## Mo, under biaxial strain of -0.8% in the (111) plane
revTPSS results
(ρλ)_ab: 5.973 10⁻¹⁶ Ω m²
product of resistivity and electron mean free path along the c direction: 5.998 10⁻¹⁶ Ω m²
strain energy: 3.166 meV/atom
mean in-plane stress σ∥ (positive = tensile): -3.856 GPa

## Ti3TaIn2 (P4/mmm), at 10 GPa
hybrid DFT (HSE06) results
remark: without LO-TO splitting
highest-frequency Γ mode without LO–TO splitting: 280 cm^-1

## Y4AsBiSb2 (Cmmm)
DFT (LDA) results
DOS within ~0.4 eV of EF: 0.180 states/eV per atom
formation energy referenced to the Cmmm phases of Y4AsSb3 and Y4AsBi3: -6.729 meV/atom

## Fe2CoNi5 (P2/m)
mBEEF results
DOS within ~0.4 eV of EF: 0.622 states/eV per atom
spin polarisation of the electronic states near the Fermi level: -55.50 %
maximum spin magnetic moment on a single atom: 3.059 Bohr magnetons

## CaAg2Ge2 (I4/mmm), +1% uniaxial strain along [110]
DFT (r2SCAN) results
lowest optical-branch frequency at the BZ center (negative for an imaginary mode): 62.01 cm^-1

## ZrRuZn2 (P4/mmm), cell parameters taken from ZrRuAu2
hybrid DFT (HSE06) results
DOS within ~0.2 eV of EF: 0.538 states/eV per atom

## CuTlSe2 (P-4m2)
DFT (r2SCAN) results
Voigt–Reuss–Hill shear modulus: 18.08 GPa
VRH-averaged elastic modulus E: 48.79 GPa
elastic stiffness coefficient c11: 81.38 GPa
elastic stiffness coefficient c12: 34.13 GPa
elastic stiffness coefficient c13: 47.32 GPa
elastic stiffness coefficient c33: 66.27 GPa

## Hf4ZrS5Se5 (P3m1)
HSE06+D3(BJ) results
theoretical electronic band gap: 0.9 eV

## MoPdGa (P-6m2)
hybrid DFT (HSE06) results
DOS within ~0.2 eV of EF: 0.843 states/eV per atom
average electron speed at the Fermi level: 3.187 10⁵ m/s

## Na2AcLuTe4 (P2/m)
r²SCAN+SOC results
heat of formation: -1.6 eV atom⁻¹

## Ag2InAlTe2Se2 (P1)
GW (G0W0 from PBEsol) results
theoretical electronic band gap: 1.2 eV

## β-cristobalite-type GeO2 (I-42d), +2.4% [001] uniaxial strain, lateral dimensions fixed
DFT (r2SCAN) results
theoretical electronic band gap: 4.4 eV
observed: unstrained GeO2 (amorphous): optical gap = 5.6 eV (absorption edge, fused glass)